Computed values

## ordered YAs0.2Sb0.8(100) surface (I4/mmm), d_slab = 4.3 Å
HSE12 results
ionization potential (IP): 4.70 eV

## Y2AuIn8 (Cmmm), Zr substituting for Y (ZrY), substituted fraction x = 1/6
HSE06 hybrid DFT results
remark: doubtful: it includes the strain energy of another functional's geometry
substitution energy E_sub: 1.32 eV

## diniobium carbide (Nb2C) (P-3m1), (10-10) face, d_slab = 5.4 Å
DFT (PBEsol) results
surface energy: 3.34 J/m^2

## Fe15GaGe4 (P4/mmm)
DFT (PBEsol) results
c13: 182.6 GPa
c33: 261.0 GPa
c44: 125.0 GPa
maximum site-projected spin moment: 2.299 μ_B
Poisson's ratio (Voigt–Reuss–Hill average): 0.333